formula & space group & system & theory & remark & surface energy [J/m²] \\
\hline
La$_{3}$ScO$_{6}$ & Ia$\bar{3}$ & (110) slab & DFT (r2SCAN) & - & 0.8 \\
InAsTe$_{3}$ & P2$_{1}$/c & (102) slab & DFT (r2SCAN) & - & 0.1 \\
HfGeO4 & I41/amd & (100) surface & DFT (r2SCAN) & - & 1.0 \\
Cu2MgGeTe4 & I-42m & (101) surface & DFT (r2SCAN) & - & 0.4 \\
Cu3Nb2O8 & P-1 & (01-1) surface & DFT (r2SCAN) & - & 0.8 \\
Ti3AlN & Cmcm & (001) surface & DFT (r2SCAN) & - & 2.1 \\
Bi$_{3}$Te$_{4}$ & R$\bar{3}$m & (0001) slab & r²SCAN+D4 & - & 0.1 \\
NiPtAl$_{2}$ & P4/mmm & (103) slab, spin-restricted & DFT (r2SCAN) & - & 1.6 \\
Al$_{2}$SiTe & C2/m & (001) slab & DFT (r2SCAN) & - & 0.0 \\
Ca3Bi2O & Pbam & (121) surface & DFT (r2SCAN) & - & 0.6 \\
La$_{3}$CoSn$_{7}$ & Amm2 & (115) slab, spin-restricted & r²SCAN+rVV10 & - & 1.0 \\
lead terbium telluride PbTb2Te4 & Pnma & (1 0 2) slab & r²SCAN+rVV10 & - & 0.6 \\
Na$_{2}$MgBr$_{2}$Cl$_{2}$ & Pbam & (001) slab & r²SCAN+rVV10 & - & 0.3 \\
sigma-Nb$_{2}$Ir & - & (310) slab & r²SCAN+rVV10 & - & 3.0 \\
Sm3Rh2Ge3 & Cmcm & (041) surface & DFT (r2SCAN) & - & 1.1 \\
MgB12 & Fm-3m & (210) surface & DFT (r2SCAN) & perhaps lowered by a distortion & 2.3 \\
BaAu$_{2}$Zn$_{2}$ & P4/nmm & (100) slab & r²SCAN+rVV10 & - & 0.9 \\
Y2Pt3Cu & P63/mmc & (11-23) surface & DFT (r2SCAN) & - & 1.6 \\
ordered CuIn$_{0.5}$Al$_{0.5}$Se$_{1.5}$S$_{0.5}$ & P1 & (01$\bar{1}$) slab & DFT (r2SCAN) & - & 0.5 \\
ordered HgSe$_{0.2}$S$_{0.8}$ & P3m1 & (10$\bar{1}$0) slab & r²SCAN+rVV10 & - & 0.3 \\
YMn2Ge2 & I4/mmm & (001) surface & DFT (r2SCAN) & - & 1.2 \\
Ir$_{2}$Pd & Immm & (015) slab & DFT (r2SCAN) & - & 2.2 \\
Fe$_{3}$Ni$_{13}$ & Im$\bar{3}$m & (111) slab & DFT (r2SCAN) & - & 2.2 \\
MnFe$_{4}$Ge & Cmmm & (100) slab & DFT (r2SCAN) & - & 1.8 \\
Hg$_{2}$ZnS$_{3}$ & Cmc2$_{1}$ & (100) slab & DFT (r2SCAN) & - & 0.2 \\
HgCd$_{2}$Te$_{2}$Se & I$\bar{4}$m2 & (001) slab & r²SCAN+rVV10 & - & 0.2 \\
Rb$_{3}$SbS$_{3}$ & P2$_{1}$3 & (201) slab & DFT (r2SCAN) & perhaps lowered by a distortion & 0.2 \\
ordered GeTe$_{0.75}$S$_{0.25}$ & P2/c & (120) slab & r²SCAN+rVV10 & - & 0.3 \\
BiMnVO$_{5}$ & P$\bar{1}$ & (100) slab & r²SCAN+U & - & 0.5 \\
eta-Mo$_{3}$Co$_{3}$N & - & (111) slab & r²SCAN+rVV10 & - & 2.9 \\
ScHf$_{3}$S$_{6}$ & C2/m & (001) slab & r²SCAN+rVV10 & - & 0.7 \\
LiMgSb & F$\bar{4}$3m & (331) slab & DFT (r2SCAN) & - & 0.1 \\